Calculated properties

Q: What does r2SCAN meta-GGA give for ZrTa2N (space group P4/nmm)?
A: The lattice constant a is 3.325 Å, the lattice constant c is 11.16 Å, the density is 12.57 g/cm³, the mean distance to the nearest neighbour is 2.308 Å and the mean distance from Ta to its nearest neighbour is 2.455 Å.

Q: What does MEAM (force field) give for Mn10FeCo (space group Cmmm) (1 + 1 superlattice)?
A: The bulk modulus is 144 GPa.

Task: estimate the WC result for Mg5Y (space group Cmmm).
Answer: density of states within about 0.4 eV of the Fermi level 0.628 states/eV per atom

Q: What does MACE-MPA-0 (machine-learned potential) give for Hf3Zr3FeSe2 (space group P-62m) (1 + 1 superlattice)?
A: The shear modulus (Hill average) is 54.70 GPa, the Young's modulus (Hill average) is 145.2 GPa, the elastic constant C11 is 192.2 GPa, the elastic constant C12 is 110.3 GPa, the elastic constant C13 is 114.2 GPa and the elastic constant C33 is 201.3 GPa.

Q: What does DFT-LDA give for IrCoGe (space group P4/nmm)?
A: The calculated band gap is 0.00 eV.

Q: What does DFT (PBEsol) give for Zr2Sc2Co3Ga (space group P4/mmm) (4 + 4 superlattice)?
A: The density is 6.796 g/cm³, the mean distance to the nearest neighbour is 2.708 Å, the lattice constant a is 3.097 Å, the lattice constant c is 26.44 Å, the mean distance from Sc to its 13 nearest neighbours is 2.869 Å and the mean distance from Zr to its 13 nearest neighbours is 2.896 Å.

Q: What does r2SCAN meta-GGA give for BaSrO2 (space group P-3m1) (2 + 2 superlattice)?
A: The shear modulus (Hill average) is 37.75 GPa, the Young's modulus (Hill average) is 98.12 GPa, the Poisson's ratio (Hill average) is 0.300, the longitudinal speed of sound in a polycrystal is 4.809 km/s, the transverse speed of sound in a polycrystal is 2.572 km/s and the elastic Debye temperature is 322.3 K.

Q: What does DFT (PBEsol) give for YSiGe (space group P2/c) (2 + 2 superlattice)?
A: The formation energy is -0.60 eV per atom.

Task: estimate the optPBE-vdW result for MoSi2-type Au2Al (space group I4/mmm).
Answer: bulk modulus 122 GPa

Task: estimate the DFT (PBEsol) result for Lu2SbBi (space group R-3m).
Answer: calculated band gap 0.00 eV

Q: What does PBEsol+SOC give for GdLuCu2Si2 (space group P-3m1) (1 + 1 superlattice)?
A: The calculated band gap is 0.00 eV.

Q: What does DFT (PBEsol) give for NaLiPbGeBr6 (space group R3)?
A: The formation energy is -1.18 eV per atom.